Q: What does r²SCAN+U give for MnZnF4 (C2/c, No. 15)?
A: The hole mass mh at 24 degrees from [101] is 2.3 mₑ, the hole eff. mass (b direction) is 11 mₑ and the hole mass mh at 19 degrees from [10−1] is 47 mₑ.

Q: What does r²SCAN+rVV10 give for Rb2HoPuTe4 (P2/m)?
A: The hole effective mass at 4° from the a axis is 0.52 mₑ, the hole eff. mass (b direction) is 2.2 mₑ and the hole effective mass at 4° from the c* axis is 6.4 mₑ.

Q: What does r2SCAN meta-GGA give for Zn3B2O6 (P-1, No. 2)?
A: The hole mass mh at 10 degrees from [01−1] is 2.3 mₑ, the mh* (22° from a*) is 3.1 mₑ and the hole mass mh at 15 degrees from [111] is 14 mₑ.

Q: What does r2SCAN meta-GGA give for CuAg3S2 (I41/a, No. 88)?
A: The ab-plane hole mass is 1.2 mₑ and the c-axis hole mass mh,c is 1.4 mₑ.